DFT results

At the r²SCAN level, Li2MgCoN2 in R3m (remark: not the ground state) shows a GH of 83.95 GPa, a Young's modulus (Voigt–Reuss–Hill average) of 203.9 GPa, a stiffness matrix element C11 of 230.2 GPa, a stiffness matrix element C12 of 57.76 GPa, a stiffness matrix element C13 of 70.14 GPa and a stiffness matrix element C33 of 213.1 GPa.
According to PET-OMAD-S (machine-learned potential), Y2Cu2Ga in Immm has a GH of 25.88 GPa, a Young's modulus (Voigt–Reuss–Hill average) of 70.08 GPa, a polycrystalline Poisson's ratio ν (Hill average) of 0.354, a polycrystalline longitudinal elastic wave velocity vl of 4.172 km s⁻¹, a polycrystalline shear wave velocity of 1.983 km s⁻¹ and a θD from the mean sound velocity of 249.3 K.
According to PET-OMat-S (machine-learned potential), TiNb2Mo4Al in R-3m has a GH of 48.32 GPa, a Young's modulus (Voigt–Reuss–Hill average) of 133.2 GPa, a stiffness matrix element C11 of 252.8 GPa, a stiffness matrix element C12 of 155.4 GPa, a stiffness matrix element C13 of 137.2 GPa and a stiffness matrix element C33 of 277.0 GPa.
According to r2SCAN+D3(BJ), 3R-tungsten(IV) selenide has a GH of 37.08 GPa, a Young's modulus (Voigt–Reuss–Hill average) of 90.26 GPa, a stiffness matrix element C11 of 203.9 GPa, a stiffness matrix element C12 of 43.11 GPa, a stiffness matrix element C13 of 13.66 GPa and a stiffness matrix element C33 of 48.46 GPa. Experiment gives WSe2 (P63/mmc) a Young's modulus of 258.6 GPa (monolayer).